Simulation summary

We ran HISS on a palladium substitutional on silicon in Ti3C2Si MAX phase (substitution level 1/8) and found that its mean density of states in a window of roughly ±0.4 eV centred on EF is 0.241 states/eV per atom. When alpha-As2Te3 (C2/m) is calculated with rVV10, the cell parameter a is 14.59 Å, the lattice constant b is 4.133 Å and the c-axis length is 10.20 Å. Experimentally, As2Te3 (C2/m) has a = 14.4 Å (300 K, on the paper's own axes). When Cu substituting for Rh (site 2 of 3) in La2Rh4AgAs3 (C222) (1 in 12) is calculated with optB88-vdW (remark: doubtful: it includes the strain energy of another functional's geometry), the substitutional energy is 0.9 eV. When a neutral osmium vacancy defect (12-fold site) in hexagonal Laves phase YbOs2 (36-atom host supercell) is calculated with r2SCAN meta-GGA, the mean radial displacement of the defect's first coordination shell (positive outward) is -0.013 Å and the largest displacement of a host atom is 0.124 Å. We ran r²SCAN+SOC on Cu2 Hg1 Se2 Sn1 Te2 (C2, no. 5) (remark: doubtful: it includes the strain energy of another functional's geometry) and found that its formation energy is -0.3 eV per atom. When Ag5 Ni1 Pt3 (Imm2, no. 44) is calculated with PBEsol+DMFT, the largest screened d-shell local moment in the paramagnetic phase is 0.535 Bohr magnetons, the largest instantaneous d-electron local moment is 1.038 Bohr magnetons and the ratio of the quasiparticle effective mass to the band mass is 1.473. We ran r²SCAN+D3(BJ)-ATM on a neutral barium vacancy defect in Ba2 O6 Sn1 Zr1 (P4/mmm, no. 123) (supercell size: 30 atoms, reference: pure elements) (remark: doubtful: it includes the strain energy of another functional's geometry) and found that its formation energy is 10.2 eV. We ran r2SCAN meta-GGA on Cs1 H1 Se1 (R3m, no. 160) and found that its cell parameter a is 5.708 Å and its c-axis length is 10.91 Å. We ran DFT (PBEsol) on a (110)-oriented surface of pyrite-type RuS2 (Pa-3, no. 205) (7.9 Å thin film) and found that its IP is 4.9 eV. We ran r2SCAN meta-GGA on a (100)-oriented surface of Pb4 S1 Se4 Sn1 (I4/m, no. 87) (9.5 Å thin film) and found that its electron affinity is 3.5 eV. We ran r2SCAN meta-GGA on neutral antisite silver on the indium sublattice in Ag3 Au8 In2 (Cmmm, no. 65) (26-atom host supercell) and found that its mean radial displacement of the defect's first coordination shell (positive outward) is -0.006 Å and its largest displacement of a host atom is 0.021 Å. We ran r2SCAN meta-GGA on a (100)-oriented surface of Ir2 Mg1 Nb2 (P4/mbm, no. 127) (7.6 Å thin film) and found that its E_surf is 2.6 J m⁻². We ran HSE12 on a (11-20)-oriented surface of Al1 Sb1 Te1 Zn1 (R3m, no. 160) (8.7 Å thin film) and found that its electron affinity is 3.5 eV. When a scandium substitutional on calcium in Ca2 Mg1 Pd3 Sb4 (P-4m2, no. 115) (substitution level 1/8) is calculated with SG4, the mean density of states in a window of roughly ±0.4 eV centred on EF is 0.350 states/eV per atom. We ran r²SCAN+D3(BJ)-ATM on Ga substituting for Zn (site 2 of 2) in Sr2AuZn3 (Fmmm) (1 in 18) and found that its mean density of states in a window of roughly ±0.4 eV centred on EF is 0.577 states/eV per atom. When neutral antisite aluminum on the arsenic sublattice (site 2 of 3) in Al6 As5 P1 (Cm, no. 8) (supercell size: 36 atoms, reference: pure elements) is calculated with DFT-LDA (remark: doubtful: it includes the strain energy of another functional's geometry), the formation energy is 3.7 eV.